Ba2NiPt6Si in R-3m was studied in r2SCAN, where its field gradient Vzz (Ba) equals -9.21 ×10²¹ V/m², its field gradient's asymmetry (Ba) equals 0.00, its quadrupole coupling size (Ba) equals 52.6 MHz, its highest NQR line (Ba) equals 26.3 MHz, its field gradient Vzz (Ni) equals -1.42 ×10²¹ V/m² and its field gradient's asymmetry (Ni) equals 0.00.
K3NaAg2Sb2 in Pm was studied in r²SCAN+rVV10, where its field gradient Vzz (Na) equals 0.43 ×10²¹ V/m², its field gradient's asymmetry (Na) equals 0.45, its quadrupole coupling size (Na) equals 1.09 MHz, its highest NQR line (Na) equals 0.561 MHz, its field gradient Vzz (Ag) equals -18.5 ×10²¹ V/m² and its field gradient's asymmetry (Ag) equals 0.25.
La2AlGe3 in Imm2 was studied in r2SCAN, where its field gradient Vzz (Al) equals -0.86 ×10²¹ V/m², its field gradient's asymmetry (Al) equals 0.73, its quadrupole coupling size (Al) equals 3.05 MHz and its highest NQR line (Al) equals 0.842 MHz.
Within r²SCAN+rVV10, C14H9BrN2O2 in P21 is found to have a field gradient Vzz (Br) of 73.8 ×10²¹ V/m², a field gradient's asymmetry (Br) of 0.12, a quadrupole coupling size (Br) of 551 MHz and a highest NQR line (Br) of 276 MHz.
Na2BaGeTe4 in I-42m was studied in r²SCAN+rVV10, where its field gradient Vzz (Te) equals 55.1 ×10²¹ V/m² and its field gradient's asymmetry (Te) equals 0.12.
ScMgGe in P-62m was studied in r2SCAN, where its field gradient Vzz (Sc) equals 0.71 ×10²¹ V/m², its field gradient's asymmetry (Sc) equals 0.16, its quadrupole coupling size (Sc) equals 3.80 MHz, its highest NQR line (Sc) equals 0.811 MHz, its field gradient Vzz (Mg) equals 0.48 ×10²¹ V/m² and its field gradient's asymmetry (Mg) equals 0.65.
MgZr5Zn4 in P4/mmm was studied in r2SCAN, where its field gradient Vzz (Mg) equals 0.73 ×10²¹ V/m², its field gradient's asymmetry (Mg) equals 0.00, its quadrupole coupling size (Mg) equals 3.50 MHz and its highest NQR line (Mg) equals 1.05 MHz.
Within r²SCAN+rVV10, V2MoTe6 in C2/m is found to have a field gradient Vzz (V) of -4.43 ×10²¹ V/m², a field gradient's asymmetry (V) of 0.39, a quadrupole coupling size (V) of 5.58 MHz, a highest NQR line (V) of 1.18 MHz, a field gradient Vzz (Mo) of -8.70 ×10²¹ V/m² and a field gradient's asymmetry (Mo) of 0.67.